Computed values

| Crystal | Symmetry | System | Theory | Remark | E_f [eV] |
|---|---|---|---|---|---|
| ordered In₀.₅Ga₀.₅N | Amm2, orthorhombic | V_Ga⁰ defect (site 1 of 2), pure-element reservoirs, 32-atom supercell | r²SCAN | - | 7.0 |
| ScBiFe2O6 | Amm2 | neutral O vacancy (next to 2 Fe and 1 Sc), 30-atom cell, from the pure elements | LDA | not the ground state; doubtful: it includes the strain energy of another functional's geometry | 4.5 |
| hafnium digermanide (HfGe₂) | Cmcm, orthorhombic | V_Ge⁰ defect (8-fold site), in the hafnium-rich limit, using a cell of 30 atoms | PBEsol | - | 0.2 |
| HfRhPdSn | F4̄3m, cubic | V_Rh⁰ defect, pure-element reservoirs, 32-atom supercell | r²SCAN | - | 1.4 |
| Ag₂CrGaF₈ | Cmmm, orthorhombic | V_Ag⁰ defect, pure-element reservoirs, 24-atom supercell | vdW-DF-cx | doubtful: it includes the strain energy of another functional's geometry | 0.2 |
| Ti₄CrN₅ | R3̄m, rhombohedral | V_Cr⁰ defect, pure-element reservoirs, 40-atom supercell | r²SCAN | doubtful: it includes the strain energy of another functional's geometry | 1.1 |
| BaPd8P2 | C2/m | neutral P vacancy, 33-atom cell, from the pure elements | PBEsol | - | 3.3 |
| Ta₂NbWRu₂ | Cmmm, orthorhombic | V_Ta⁰ defect, pure-element reservoirs, 24-atom supercell | rMS-RPBEl | doubtful: it includes the strain energy of another functional's geometry | 2.8 |
| La₄Zr₃O₁₂ | R3̄, rhombohedral | V_Zr⁰ defect (site 1 of 2), pure-element reservoirs, 38-atom supercell | BLYP | doubtful: it includes the strain energy of another functional's geometry | 15.5 |
| B2PAs | Cm | neutral As-on-P antisite, under +1.2% of biaxial strain in the (10-10) plane ({211} on the underlying cubic axes), 36-atom cell, from the pure elements | rev-vdW-DF2 | doubtful: it includes the strain energy of another functional's geometry | 0.8 |
| Zr2Ga | P63/mmc | neutral Ga vacancy, 36-atom cell, Ga-rich | PBEsol | - | 3.5 |
| CrAg₃S₄ | I4̄2m, tetragonal | V_Cr⁰ defect, pure-element reservoirs, 32-atom supercell | PBEsol | - | 4.0 |
| Ti₆PdSn | Pm3̄, cubic | Sn_Ti⁰ defect, pure-element reservoirs, 32-atom supercell | PBEsol | - | 0.1 |
| Hg2Zn4SeTe5 | P3m1 | neutral Te vacancy (site 2 of 5), 48-atom cell, from the pure elements | AM05 | doubtful: it includes the strain energy of another functional's geometry | 1.7 |
| Sc₄PdAu₂Ga | R3̄m, rhombohedral | Pd_Au⁰ defect, pure-element reservoirs, 32-atom supercell | r²SCAN | - | -0.2 |
| Rb₂Ni₃S₄ | Fmmm, orthorhombic | S_Ni⁰ defect (site 2 of 2), pure-element reservoirs, 36-atom supercell | r2SCAN+rVV10 | - | 2.3 |
| CrN2 | P63/mmc | neutral N vacancy, 54-atom cell, N-rich | r²SCAN | - | 2.6 |
| Fe₆NiGaN₂ | Fm3̄m, cubic | V_Ni⁰ defect, pure-element reservoirs, 40-atom supercell | r2SCAN+rVV10 | - | 1.1 |
| LiCa2NTe | P4/mmm | neutral Cu interstitial, 30-atom cell, from the pure elements | HSE06 | doubtful: it includes the strain energy of another functional's geometry | 2.5 |
| In5Ga3As8 | P3m1 | neutral As vacancy (next to 4 In), 32-atom cell, from the pure elements | LDA | doubtful: it includes the strain energy of another functional's geometry | 2.3 |
| ScZrRu2 | Fm-3m | neutral Ru-on-Sc antisite, 32-atom cell, from the pure elements | r²SCAN | - | 2.4 |
| Be2CdHgTe4 | I-4 | neutral Te vacancy, 40-atom cell, from the pure elements | r²SCAN | - | 2.2 |
| YSc5N6 | P4/mmm | neutral Y-on-Sc antisite (site 3 of 3), 48-atom cell, from the pure elements | AM05 | doubtful: it includes the strain energy of another functional's geometry | 0.6 |
| Sc6RuBi2 | P-62m | neutral Bi vacancy, 27-atom cell, from the pure elements | BEEF-vdW | doubtful: it includes the strain energy of another functional's geometry | 2.9 |
| BiSF | Pnma | neutral H interstitial, 24-atom cell, from the pure elements | rVV10 | - | 1.3 |
| Ti₃Zn₂N | P4₁32, cubic | V_Zn⁰ defect, pure-element reservoirs, 24-atom supercell | MS0 | doubtful: it includes the strain energy of another functional's geometry | 2.5 |
| SbTe₅ | P2/m, monoclinic | V_Te⁰ defect (next to 6 Te), in the antimony-rich limit, using a cell of 48 atoms | HSE06 | doubtful: it includes the strain energy of another functional's geometry | 0.7 |
| YCu₂Zn | Pnma, orthorhombic | Y_Cu⁰ defect (9-fold site), pure-element reservoirs, 32-atom supercell | PBEsol | - | 1.7 |
| Hf₅Ta₂C₇ | P1̄, triclinic | V_C⁰ defect (next to 3 Hf and 3 Ta), pure-element reservoirs, 28-atom supercell | r2SCAN+D3(BJ)-ATM | doubtful: it includes the strain energy of another functional's geometry | 1.5 |
| Pd₁₃Ni₂ | P1̄, triclinic | V_Pd⁰ defect (site 4 of 7), in the nickel-rich limit, using a cell of 30 atoms | vdW-DF | doubtful: it includes the strain energy of another functional's geometry | 0.7 |
| TaNi₇ | P6̄m2, hexagonal | Nᵢ⁰ defect, in the tantalum-rich limit, using a cell of 24 atoms | PBEsol | - | 0.2 |
| ordered Hg₀.₅Zn₀.₅Se₀.₅Te₀.₅ | P3m1, trigonal | Hg_Zn⁰ defect (next to 4 Te), pure-element reservoirs, 32-atom supercell | r2SCAN+SOC | - | 0.8 |